Simulation summary

| crystal | space group | system | expt. | theory | remark | surface energy [J m⁻²] |
|---|---|---|---|---|---|---|
| B27 titanium monosilicide | - | (001) facet, 12.4 Å film | - | BLYP | doubtful: it includes the strain energy of another functional's geometry | 1.92 |
| CaHfIrZn | F-43m | (110) facet, 9.4 Å film | - | DFT-PBEsol | - | 0.92 |
| SrSnS2 | P21/c | (010) facet, 11.7 Å film | - | DFT (r2SCAN) | - | 0.29 |
| chalcopyrite silver indium diselenide | - | (110) facet, 6.6 Å film | - | PBE+D3(BJ) | doubtful: it includes the strain energy of another functional's geometry | 0.45 |
| magnesium metal | Fm-3m | (001) facet, 20.3 Å film | Mg (P63/mmc): mean surface energy = 0.79 J/m² | DFT-PBE | - | 0.71 |
| Li3PSe4 | I-42m | (100) surface, 14.9 Å film | - | TPSS | doubtful: it includes the strain energy of another functional's geometry | 0.33 |
| PdTe2 | P-3m1 | (10-10) surface, 7.0 Å film | - | DFT-PBEsol | - | 0.46 |
| Y2Si3N4O3 | P-421m | (100) surface, 11.4 Å film | - | MACE-MPA-0 (machine-learned potential) | - | 2.23 |
| AuCuSn2 | Pnnm | (001) facet, 4.4 Å film | - | MACE-MPA-0 (machine-learned potential) | - | 0.60 |
| Ga3Al2NP4 | R3m | (11-20) facet, 5.6 Å film | - | DFT-PBE | doubtful: it includes the strain energy of another functional's geometry | 0.72 |
| ordered In0.2Ga0.8P0.6As0.4 | Cm | (010) facet, 7.9 Å film | - | DFT-PBEsol | - | 0.71 |
| AgAl | P2/m | (100) facet, 13.5 Å film | - | EAM (force field) | - | 1.11 |
| α-cristobalite-like carbon dioxide | - | (100) facet, 8.2 Å film | - | DFT-PBEsol | doubtful: it includes the strain energy of another functional's geometry | -0.40 |
| matlockite-type BaFI | P4/nmm | (100) surface, 11.5 Å film | - | DFT-PBEsol | - | 0.37 |
| Al2O3 | P3121 | (0001) surface, 8.3 Å film | Al2O3 (phase not stated): mean surface energy = 0.9 J/m² | DFT-PBEsol | - | 1.48 |
| WMoC | I-4m2 | (100) facet, 8.6 Å film | - | PET-MAD-S 1.6 (machine-learned potential) | - | 2.37 |
| AlB2-type MgB2 | P6/mmm | (11-20) surface, 7.7 Å film | - | PBE+D3(BJ) | doubtful: it includes the strain energy of another functional's geometry | 2.98 |
| hexagonal close-packed lanthanum metal | - | (10-10) facet, 12.7 Å film | - | revPBE+D3(BJ) | doubtful: it includes the strain energy of another functional's geometry | 1.14 |
| B2 W0.5Mo0.5 | - | (110) facet, 9.0 Å film | - | PET-MAD-S 1.6 (machine-learned potential) | - | 3.24 |
| FeCoB2 | Pmn21 | (100) surface, 6.0 Å film | - | PET-OMat-S (machine-learned potential) | - | 2.98 |
| ferroelectric sodium nitrite | - | (010) facet, 5.4 Å film | - | DFT (r2SCAN) | - | 0.42 |
| ordered RuGe0.5Si0.5 | P4/mmm | (110) facet, 4.2 Å film | - | DFT-PBEsol | - | 1.90 |
| CrCo | P4/mmm | (110) facet, 5.2 Å film | - | DFT-PBEsol | doubtful | 3.68 |
| Ge2Si5C | I-4 | (100) facet, 5.3 Å film | - | DFT-PBE | - | 1.03 |